DFT results

* hydroxylated w-ZnO(0001) with a bridging OH coverage of 5.6 nm⁻², surface Zn atom (bonded to 3 O, and to Cl of the adsorbate; 1.3 Å below the adsorbate-free surface's top heavy atom) beside reacted SiHCl3 (split into Cl2HSi (on O) and Cl (on Zn)), coverage 0.92 × 10¹⁴ cm⁻²: r²SCAN+rVV10 (remark: the slab has an unscreened polarization field; other products may be lower) shortest bond length Zn-O 1.96 Å, longest bond length Zn-O 1.98 Å, bond length Zn-Cl (to the adsorbate) 2.27 Å